Computed values

According to r2SCAN meta-GGA, TaWCo6 in Pmm2 has a D(E) averaged from about 0.4 eV below to about 0.4 eV above EF of 0.826 states/eV per atom, a spin polarization near EF of -42.64 % and a maximum atom-resolved spin moment of 1.297 μB.
According to r2SCAN meta-GGA, an arsenic substitutional on silicon (site 2 of 2) in tetragonal CaSi3 in I4/mmm, #139 (substituted fraction x = 1/48) has a D(E) averaged from about 0.4 eV below to about 0.4 eV above EF of 0.308 states/eV per atom.
At the BLYP level, a neutral O interstitial in La2Pd4InGe3 in P-4m2 (30-atom cell) shows a D(E) averaged from about 0.4 eV below to about 0.4 eV above EF of 0.521 states/eV per atom.
According to optB88-vdW, hexagonal MgAuIn in P-62m, #189 has a D(E) averaged from about 0.4 eV below to about 0.4 eV above EF of 0.306 states/eV per atom.